crystal & space group & system & functional & remark & mean electron mass [m_e] & measured \\
\hline
CaPbTl₂Se₂I₂ & R3m & - & LDA & - & 0.56 & - \\
WZ aluminium arsenide & - & +1% [0001] uniaxial strain & GGA-PBEsol & - & 0.29 & unstrained AlAs (F-43m): electron mass = 0.35 m_e (density-of-states, approximate) \\
MgSn₂Zn₃O₆ & P4mm & - & r2SCAN+D3(BJ) & - & 0.30 & - \\
CSe2 & Pa-3 & - & r2SCAN+D3(BJ) & - & 1.82 & - \\
AuInS2 & P42/m & -0.5% biaxial strain in the (001) plane & LAK & - & 1.39 & - \\
Na₂PtS₂ & Immm & -1.6% [010] uniaxial strain & r²SCAN & doubtful & 0.42 & - \\
cinnabar (mercuric sulfide) & - & strained +4.5% in shear between [11̄00] and [112̄0] & rev-vdW-DF2 & - & 0.77 & unstrained HgS (zinc blende, F-43m): electron mass = 0.05 m_e \\
strontium tin oxide (SrSnO₃) & Imma & - & GGA-PBEsol & - & 0.35 & - \\
Na₄CdAs₂ & R3̄m & biaxially strained by -1.2% in the (0001) plane & optB88-vdW & doubtful: the differences between the cells may be largely numerical noise or rounding & 0.14 & - \\
C₁₆H₁₂N₈Se₂ & P1̄ & at 4.5 GPa & r2SCAN+D3(BJ) & doubtful & 3.25 & - \\
C₁₀H₆Tl₂F₄N₄ & C2/m & - & r2SCAN+D3(BJ) & - & 2.20 & - \\
Na₂AlFeO₄ & P2/m & - & GGA-PBEsol & doubtful & 3.63 & - \\